Computed values

Calculations on Ru replacing Cu at the Σ5 [001](310) symmetrical tilt boundary of fcc Cu (GB coverage of one Ru atom per 0.20 nm², uniaxial strain along the GB normal at 0 K with no lateral strain, 40-site bicrystal supercell, shortest dimension 3.6 Å, 12 Å between GBs, zero strain at the solute-free bicrystal length, positive in tension) with RPBE (remark: not fully relaxed) yield a normal traction at 18% strain of 9.4 GPa and a normal traction at 21% strain of 8.8 GPa.